Computed values

According to DFT-r2SCAN, InBN2 (Cm) (+1% strain applied along the [010] axis) has a strain energy Es of 1.661 meV per atom and a tension-positive uniaxial stress of 4.917 GPa.
At the DFT-r2SCAN level, ordered AlP0.5As0.5 (R3m) (+2.4% (0001) biaxial strain) shows a strain energy Es of 13.80 meV per atom and a mean biaxial stress (tension positive) of 4.143 GPa.